Calculated properties

[rev-vdW-DF2//r²SCAN+rVV10] (101) face of α-cristobalite (SiO2) bearing 4.9 single silanols (≡Si–OH) per square nanometre, reaction O-AlMeCl* + NH3 → O-AlMe(NH2)* + HCl (co-reactant's ligand exchange; following O-H* + AlMe2Cl → O-AlMeCl* + CH4; the grafted Al is bonded to one O and one OH of the surface), 1.63 nm² cell (remark: not checked against measurements; includes a rearrangement of the surface): initial-state adsorption energy ΔE_ads (negative if energetically favourable) = -1.18 eV